Calculated properties

[r2SCAN meta-GGA] Co2HfSi2 (space group I4/mmm, no. 139), (001) surface, terminated by a half layer of Hf, with Si beneath: tensile surface stress averaged over directions = 1.1 N/m